Calculated properties

We ran PBE0-D3(BJ) on gaseous Se(OMe)2 and found that its Se-O distance (centre to ligand) is 1.778 Å, its intrinsic atomic orbital charge on the central Se is 0.67 e and its Bader charge on the central Se is 0.97 e.

When the gas-phase dissociative electron attachment e⁻ + SnMe3(dmp) → SnMe2(dmp) + CH3⁻ (dmp: 3-dimethylaminopropyl) is calculated with ωB97M-V//ωB97X-D3(BJ) (remark: not checked against measurements), the thermochemical threshold energy at 0 K is 2.89 eV.

When the etch step *TiF3 + HF(g) → *TiF3-F + H (on 1 O) (HF splitting its H-F bond; once the site has reacted with 3 HF) on bare TiO2 anatase (101) (1.16 nm² supercell) is calculated with transition-state theory on r²SCAN+rVV10 (remark: not checked against measurements; a lower path may exist), the log10 of the rate of crossing the barrier in s⁻¹ (from the gas at 1 Torr, per free site, 250 °C) is 3.7, the log10 of the rate of crossing the barrier in s⁻¹ (from the gas at 1 Torr, per free site, 600 °C) is 3.4, the log10 of the rate constant of crossing the barrier in s⁻¹ (from the adsorbed state, 25 °C) is -1.5, the log10 of the rate constant of crossing the barrier in s⁻¹ (from the adsorbed state, 250 °C) is 5.0 and the log10 of the rate constant of crossing the barrier in s⁻¹ (from the adsorbed state, 600 °C) is 8.5.

We ran PBE0-D3(BJ)/SMD//B3LYP-D4 on the oxidative attack of HO2⁻ on the Si–Si bond of the SiH2(OH)–Si(OH)3 cluster model of Si in water (explicit solvation by 3 extra waters, 1 molar etchant, oxidation in more than one elementary step) (remark: this method missed its lab check) and found that its Gibbs energy barrier at 25 °C (largest rise from the reactants or any minimum reached first) is 36.0 kJ/mol and its log10 of the Eyring rate per bond in s⁻¹ (25 °C, 1 mol/L of etchant) is 6.5.

We ran harmonic transition-state theory on RPBE//rev-vdW-DF2 on the reaction CH3OH* → CH3* + OH* on Si-terminated C49-TiSi2(021) (axes a < c < b) (remark: a structure isn't fully relaxed; a lower path, on which other bonds change too, may exist) and found that its log10 of the forward rate constant in s⁻¹ (200 °C) is 5.7, its log10 of the forward rate constant in s⁻¹ (300 °C) is 7.0, its log10 of the forward rate constant in s⁻¹ (400 °C) is 8.0, its log10 of the backward rate constant in s⁻¹ (300 °C, per site at unit coverages) is -9.2 and its log10 of the reaction probability per collision from the gas (300 °C) is -8.7.

We ran RPBE ΔSCF on r²SCAN+rVV10 geometries on an N atom (bonded to 2 C and Si, and to Ru of the surface) of intact adsorbed SiMe3(NMe2) on clean (0001) surface of ruthenium (areal coverage of 0.99 per square nanometer) (remark: its lab check passed, but had no case like this) and found that its core-level N 1s binding energy (from the Fermi level, calibrated to one measured line) is 399.36 eV.

When the reaction O-H* + Zr(NMe2)4 → O-Zr(NMe2)3* + HNMe2 (Zr(NMe2)4 = tetrakis(dimethylamido)zirconium) at a full inhibitor layer of (dimethylamino)trimethylsilane (bound by SiMe3(NMe2) + H* → SiC3H9* + C2H7N; 2.8 per nm²) on amorphous SiO2 with 4.1 OH per nm² (1.45 nm² cell) is calculated with r²SCAN+rVV10 (remark: one patch of a glass that a learned potential made; the slab has a lower form), the reacting H-N distance at the transition state is 1.38 Å, the reacting Zr-O distance at the transition state is 3.95 Å, the reacting O-H distance at the transition state is 1.11 Å and the reacting Zr-N distance at the transition state is 2.25 Å.

When the BF3/TiN(100) adsorption system with a bare substrate (molecular adsorption, coverage 0.86 nm⁻²) is calculated with r²SCAN+rVV10 (remark: this method missed its lab check), the adsorption energy (negative if bound) is -1.97 eV.

We ran PBE0-D3(BJ) on gaseous Zn(allyl)Me and found that its shortest Zn-C distance (centre to ligand) is 1.926 Å, its longest Zn-C distance (centre to ligand) is 3.700 Å, its intrinsic atomic orbital charge on the central Zn is 1.18 e and its Bader charge on the central Zn is 0.82 e.

When the gas-phase dissociative ionization e⁻ + LuMe → Lu + CH3⁺ + 2 e⁻ is calculated with ωB97M-V//ωB97X-D3(BJ) (remark: not checked against measurements; an atom's spin-orbit lowering may be too small), the thermochemical threshold energy at 0 K is 12.93 eV.

When MoOCl4 adsorbed on a full inhibitor layer of acetic acid (bound by AcOH → C2H3O* + O* + ½ H2; 3.9 per nm²) on bare molybdenum(110) (1.54 nm² slab cell, gas phase at 10 Pa) is calculated with transition-state theory on rev-vdW-DF2//r²SCAN+rVV10 (remark: not checked against measurements; with estimated vibrations), the log10 of the equilibrium fractional coverage by the intact molecule, ignoring reactions (400 °C) is -2.5.

When the third transition state in the aqueous cleavage of the Si-O bond of Si(OH)3-OPO(OH)2 (a cluster model of phosphosilicate glass) by acid hydrolysis with H3O⁺ (3 further explicit waters, etchant at 1 mol/L, associative path; at this point: Si-O breaks) is calculated with B3LYP-D4/C-PCM, the Si-O distance (bond to the leaving group) is 2.105 Å and the magnitude of the imaginary frequency is 89 cm-1.

When the gas-phase ion-pair formation e⁻ + CCl2Br2 → CClBr2⁺ + Cl⁻ + e⁻ is calculated with ωB97M-V//ωB97X-D3(BJ) (remark: not checked against measurements), the thermochemical threshold energy at 0 K is 7.19 eV.

We ran optB88-vdW//r²SCAN+rVV10 on the reaction LaCp3 → C15H14La* + H* (by C-H scission; LaCp3 = tris(cyclopentadienyl)lanthanum) on bare W(110) (1.13 nm² cell) (remark: r2SCAN+rVV10 missed its lab check on barriers; crowded by its periodic images) and found that its transition-state energy (relative to the separated reactants) is -2.70 eV.

We ran r²SCAN+rVV10 on the reaction Hf(NMe2)3* + F* + Ga(NMe2)3(g) → Hf(NMe2)4* + GaF(NMe2)2(g) at a top Hf atom (originally bonded to 5 F and 1 O) on amorphous HfO2 with 6.7 F per nm² (1.19 nm² cell) (remark: not checked against measurements; a state may be metastable; one patch of a glass that a learned potential made; the surface is metastable, as it has a lower form) and found that its reaction energy of the ligand's uptake is 1.64 eV.

When HfCl3 (P6_3/mcm) is calculated with optB88-vdW//rev-vdW-DF2 (remark: not checked against measurements; has imaginary modes; open d shells are described poorly without a U), the harmonic free energy of formation at 200 °C (from solid Hf and Cl2 gas at 1 bar) is -1.630 eV/atom, the harmonic free energy of formation at 300 °C (from solid Hf and Cl2 gas at 1 bar) is -1.573 eV/atom and the harmonic free energy of formation at 400 °C (from solid Hf and Cl2 gas at 1 bar) is -1.516 eV/atom.

We ran harmonic transition-state theory on rev-vdW-DF2 on AlH(CH3)2Cl* dissociation into AlH(CH3)Cl* and CH3* on the Al/Sc-terminated Al3Sc(111) surface (remark: this method missed its lab check on barriers) and found that its log10 of the forward rate constant in s⁻¹ (200 °C) is 2.7, its log10 of the forward rate constant in s⁻¹ (300 °C) is 4.3, its log10 of the forward rate constant in s⁻¹ (400 °C) is 5.5 and its log10 of the backward rate constant in s⁻¹ (300 °C, per site at unit coverages) is 5.1.

We ran r²SCAN ΔSCF on r²SCAN+rVV10 geometries on an O atom (in ClMoO2; bonded to Mo; one of 2 alike) of the adsorbed product of the step Si-H* + MoO2Cl2 → Si-MoO2Cl* + HCl on Si(100)-(2×1), with one H on each dimer atom (coverage 0.85 per nm²) (remark: its lab check passed, but had no case like this; the product may have lower forms; less sure, as electrons probably drifted into a level that the hole pulls down) and found that its core-level O 1s binding energy (from the vacuum level of the adsorbate-free surface, calibrated to one measured line) is 535.17 eV.

We ran PBE0-D3(BJ)//ωB97X-D3(BJ) on the gas-phase ion-pair formation e⁻ + AlH2(NMe3) → AlH2⁻ + NMe3⁺ + e⁻ (remark: not checked against measurements) and found that its thermochemical threshold energy at 0 K is 7.76 eV.

When Si-terminated fluorite-structure CoSi2(111) with 8.2 × 10¹⁴ H atoms/cm², randomly deposited and then annealed (ensemble average of 2 samples, bulk truncated with the top layer 0.77 Å above the next (Co) layer, lateral cell area 147 Å²) is calculated with PBEsol + Boltzmann transport (remark: the same calculation in r2SCAN missed its lab check on pure metals), the diffuseness 1 - p of electron scattering (share of drift momentum lost, 0 if specular) is 0.580 and the added resistivity times thickness per surface of a thick film is 10.77 μΩ cm nm.

When a Zn atom (bonded to 4 O; 2.65 Å from the defect) at interstitial H (charge -1; as a hydroxyl; nearest metals Ga at 2.4 Å, Zn at 2.6 Å, In at 2.7 Å, Ga at 2.8 Å and In at 2.9 Å) in amorphous multicomponent oxide with In, Ga and Zn cations in a mole ratio of 3:2:1 is calculated with r²SCAN (remark: such values missed their lab check; a learned potential made the glass; it may ionize in a larger cell; metals trap two of the electrons, and in HSE06 such forms are almost never as stable as charge +1), the quadrupole coupling C_Q of ⁶⁷Zn is 17.8 MHz and the field-gradient asymmetry η is 0.14.

When a free-standing 1.33 nm thick (111) film of Ir (Fm-3m) (6 atomic layers, 300 K, current along [1-21]) is calculated with PBEsol on rescaled r²SCAN geometries (remark: not checked against measurements), the ballistic conductance per width (Fermi level shifted by -0.2 eV) is 31.0 G₀/nm, the ballistic conductance per width (Fermi level shifted by -0.1 eV) is 31.0 G₀/nm, the ballistic conductance per width (Fermi level shifted by +0.1 eV) is 30.3 G₀/nm and the ballistic conductance per width (Fermi level shifted by +0.2 eV) is 28.4 G₀/nm.

We ran r²SCAN on an O atom (bonded to 1 In and 3 Zn; 3.98 Å from the defect) at interstitial H (charge +1; as a hydroxyl; nearest metals In at 2.6 Å, Zn at 2.7 Å, In at 2.7 Å, Ga at 2.7 Å and In at 2.8 Å) in amorphous multicomponent oxide with In, Ga and Zn cations in a mole ratio of 3:1:1 (remark: such values missed their lab check; a learned potential made the glass; the sign means little, as η is near 1) and found that its quadrupole coupling C_Q of ¹⁷O is 3.08 MHz and its field-gradient asymmetry η is 0.98.

We ran ωB97M-V//ωB97X-D3(BJ) on the reaction AlOCl⁺(g) → AlCl⁺(g) + O(g) (remark: not checked against measurements) and found that its dissociation energy at 0 K is 3.61 eV.

When a rutile TiO2 supercell (16 formula units) containing 1 oxygen vacancy and 2 Al substituting for Ti (lowest arrangement found, (100) film at -1% biaxial strain, space group Cm, the ideal rutile cell's axes) is calculated with r²SCAN+rVV10 (remark: this method missed its lab check; the rutile cell can't hold a distortion that may lower it; r2SCAN+rVV10 missed a lab check of how strain shifts anatase's soft mode; undoped rutile TiO2 comes out much too soft), the soft-mode frequency along a is 85 cm-1, the soft-mode frequency along b is 85 cm-1, the soft-mode frequency along c is 69 cm-1, the soft-mode share of the ionic permittivity along a is 0.45, the soft-mode share of the ionic permittivity along b is 0.40 and the soft-mode share of the ionic permittivity along c is 0.50.

When Ru2Si (Pnma) ((100) single crystal, in-plane transport perpendicular to [010], fully diffuse surface scattering (p = 0)) is calculated with r²SCAN + a Boltzmann size-effect model (remark: not checked against measurements; its bulk resistivity comes from a calculation that missed its lab check), the thin-film resistivity at 295 K (5 nm thick) is 54.3 μΩ cm, the thin-film resistivity at 295 K (10 nm thick) is 50.2 μΩ cm and the thin-film resistivity at 295 K (20 nm thick) is 48.3 μΩ cm.

We ran ωB97X-D3(BJ) on the first-order saddle point on the gas-phase ligand-exchange pathway from MoF6 + BCl3 to MoClF5 + BCl2F (2-step reaction in the singlet state, step 2) and found that its magnitude of the imaginary frequency is 144 cm-1 and its total Hirshfeld charge on the first reactant's atoms is 0.10 e.

When As on Zn's site in wurtzite ZnO (P63mc) (charge +2, spin 1/2, about C3v symmetry, nucleus: O with 4 Zn at 1.96 to 2.03 Å, 3.1 Å from the atom with the most spin) is calculated with HSE (remark: this charge is never the stable one), the principal ¹⁷O hyperfine value (smallest in size) is -10.0 MHz, the principal ¹⁷O hyperfine value (middle in size) is -10.0 MHz, the principal ¹⁷O hyperfine value (largest in size) is -16.6 MHz and the core-polarization part of the isotropic ¹⁷O hyperfine coupling is 1.36 MHz.

We ran HISS on V_N near the Al2O3/GaN(0001) interface (1.5 Å from the Al2O3/Ga-face GaN(0001) interface (interface 1), on the GaN side) (remark: one site in one model; a metastable level in HSE06; the defect moves or rebonds away from this site; includes a wider rearrangement of the stack; the same calculation in HSE06 missed its lab check) and found that its transition level above valence band of GaN (+3/+2) is 2.59 eV and its transition level above valence band of GaN (+2/+1) is 1.23 eV.

When the N self-interstitial (N(i)) in c-BN (charge +1, spin 1, about D2d symmetry, nucleus: B with 4 N at 1.53 to 1.58 Å, 2.51 Å from the atom with the most spin, mean of 4 alike) is calculated with HSE (remark: in a test radical the isotropic part was over 25% off the all-electron value), the isotropic ¹¹B hyperfine coupling a is 0.83 MHz and the axial ¹¹B hyperfine coupling b (A∥ = a + 2b) is 0.88 MHz.

We ran ωB97M-V/SMD//B3LYP-D4 with no outer waters and a literature proton hydration energy on the aqueous half-reaction [Ru(H2PO4)(H2O)5]²⁺ + e⁻ ⇌ [Ru(H2PO4)(H2O)5]⁺ (ligand, in any protonation state: phosphate) (remark: this method missed its lab check; the method's mean absolute error on like measurements is 0.49 V) and found that its standard reduction potential vs SHE is 0.77 V.

We ran r²SCAN-D4//ωB97X-D3(BJ) on the gas-phase dissociative electron attachment e⁻ + Ir(NMe2) → Ir + NMe2⁻ (remark: not checked against measurements) and found that its thermochemical threshold energy at 0 K is 2.53 eV.